When the calcium cobalt arsenide Ca₂Co₁₂As₇ (space group P6̄) is calculated with r²SCAN, the formation energy is -0.30 eV/atom.